Q: What does HSE06 give for a neutral Sn-site vacancy (VSn) (site 1 of 3) in Sr2Cu3ZnSn4 (space group P-4m2, tetragonal) (30-atom supercell, referenced to the pure elements) (remark: doubtful: it includes the strain energy of another functional's geometry)?
A: The defect formation energy is 1.16 eV.

Task: estimate the HISS+SOC result for a (100)-oriented BaIr2As2 surface (space group I4/mmm, tetragonal) (film 6.1 angstroms in thickness) (remark: doubtful: it includes the strain energy of another functional's geometry).
Answer: surface energy 1.11 J/m2

Q: What does AM05 give for a neutral Y interstitial (Y_i) in Mg3Y3PdAuCu (space group P3, trigonal) (27-atom supercell) (remark: doubtful: a label or description may not fit the structure that was computed)?
A: The density of states within about 0.4 eV of the Fermi level is 0.700 states/eV per atom.

Task: estimate the optPBE-vdW result for ScNi2Ga (space group Fm-3m, cubic).
Answer: density of states within about 0.4 eV of the Fermi level 0.675 states/eV per atom

Task: estimate the r²SCAN result for substitutional C on the N site (CN) (site 3 of 3) in Ga8N3P3Sb2 (space group P1, triclinic) (substituted fraction x = 1/6).
Answer: density of states within about 0.4 eV of the Fermi level 0.064 states/eV per atom

Task: estimate the LDA result for a (110)-oriented Ni4AgAl5 surface (space group P4/mmm, tetragonal) (film 4.1 angstroms in thickness).
Answer: theoretical band gap 0.00 eV

Q: What does r2SCAN+D3(BJ)+SOC give for a sheet of CaCdI4 (space group C2/m, monoclinic) (layer number N = 1)?
A: The electron affinity is 3.93 eV.

Q: What does SG4 give for substitutional Cd on the Sb site (CdSb) (site 2 of 3) in Ba2Rh3PdSb4 (space group C222, orthorhombic) (substituted fraction x = 1/12) (remark: doubtful: it includes the strain energy of another functional's geometry)?
A: The substitution energy is 1.22 eV.

Task: estimate the r²SCAN result for substitutional Au on the Cu site (AuCu) in LaCu4Ga (space group F-43m, cubic) (substituted fraction x = 1/16).
Answer: substitution energy -0.51 eV

Task: estimate the PET-OMat-S+D3(BJ) (machine-learned potential) result for ordered Cd0.4Hg0.6S0.4Te0.6 (space group Cm, monoclinic).
Answer: volume 31.0 Å³/atom

Q: What does v2-sregTM give for a sheet of Ta2NiS4 (space group P-3m1, trigonal) (2 monolayers)?
A: The net moment is 0.16 μB/atom.

Q: What does HSE06 give for a neutral Ba-site vacancy (VBa) (site 2 of 2) in Ba3HfFe2O9 (space group P-3m1, trigonal) (30-atom supercell)?
A: The theoretical widest gap near the Fermi level is 0.614 eV, the theoretical gap between filled and empty levels is 0.614 eV, the net spin moment of the cell is 14 μB and the largest spin moment on one atom is 3.539 μB.

Q: What does GGA-PBEsol give for a (001)-oriented V2MoGe6 surface (space group C222, orthorhombic) (film 13.2 angstroms in thickness)?
A: The density of states within about 0.2 eV of the Fermi level is 0.698 states/eV per atom, the spin polarisation near the Fermi level is -0.19 % and the largest spin moment on one atom is 1.240 μB.

Task: estimate the r²SCAN result for a neutral Ba vacancy (12-fold site) in Ba2V2O5 (space group P4/mmm) (36-atom cell).
Answer: density of states within about 0.4 eV of the Fermi level 0.457 states/eV per atom, spin polarisation near the Fermi level 85.23 % and net spin moment of the cell 12.88 μB

Task: estimate the TPSS result for a (100)-oriented KBiO2 surface (space group C2/c, monoclinic) (film 15.9 angstroms in thickness).
Answer: electron affinity 3.07 eV

Q: What does GGA-PBEsol give for a neutral Al vacancy in InAlB2N4 (space group Pmm2) (32-atom cell)?
A: The net spin moment of the cell is 1 μB and the largest spin moment on one atom is 0.312 μB.